We ran r2SCAN on HSE06 geometries on the chlorine–nitrogen complex (Cl(C)–N(C)) in 4H-SiC (4H polytype, charge -1, spin 1/2, on the hexagonal site of C and the hexagonal site of C, about C1 symmetry, nucleus: Si with 3 C at 1.83 to 1.84 Å and 1 Cl at 2.43 Å, with the most spin) (remark: the isotropic part lacks core polarization) and found that its isotropic HFCC of ²⁹Si is -114 MHz and its silicon-29 dipolar hyperfine coupling constant (A∥ − A_iso)/2 is -39.6 MHz. When the platinum–lithium complex (Pt(Si)–Liᵢ) in Si-I (charge -1, spin 1, about Cs symmetry, nucleus: Si with 4 Si at 2.35 to 2.37 Å, 3.7 Å from the atom with the most spin, mean of 2 alike) is calculated with PBEsol on HSE06 geometries (remark: the ground state is unsure; sensitive to the k-mesh; rough, as it's sensitive to the k-mesh; the isotropic part lacks core polarization), the isotropic HFCC of ²⁹Si is -10.7 MHz and the silicon-29 dipolar hyperfine coupling constant (A∥ − A_iso)/2 is -1.31 MHz.